## MoSi₂ (molybdenum disilicide) (space group I4/mmm, tetragonal), nickel-on-silicon substitution
RPBE results
remark: not checked against measurements; it's magnetic in only some functionals
E_f − E_f,min for Ni sites, Mo-rich limit bounded by zero native defect formation energy: 0.00 eV
E_f − E_f,min for Ni sites, Si-rich limit bounded by zero native defect formation energy: 4.06 eV
formation energy above that of the most favorable Ni site, for chemical potentials at the middle of their allowed range: 0.04 eV